First-principles data

A Ga atom (neighbours O at 1.79, 1.80, 1.89 and 1.93 Å; nearest metal In at 3.04 Å) in low-density amorphous structure of InGaZnO4 at 5.53 grams per cubic centimetre (undefected host, quenched structure no. 5) was studied in r²SCAN ΔSCF (remark: not checked against measurements; a learned potential made the glass), where its Ga 2p core-level binding energy shift relative to the Ga average in the defect-free film equals 0.50 eV.